{"compound": "reaction WHOCl₃* + H* → WOCl₃* + H₂* on the W(110) surface", "method": "harmonic transition-state theory on RPBE//rev-vdW-DF2", "remark": "the barrier may be far too high, as the path may not begin at the reactant's lowest pose; only an estimate, as no saddle converged", "log10 k_fwd (s⁻¹ per site, unit coverages) at 200 °C": 3.7, "log10 k_fwd (s⁻¹ per site, unit coverages) at 300 °C": 5.4, "log10 k_fwd (s⁻¹ per site, unit coverages) at 400 °C": 6.6, "log10 of the backward rate constant in site⁻¹ s⁻¹ at 300 °C and unit coverages": 5.6}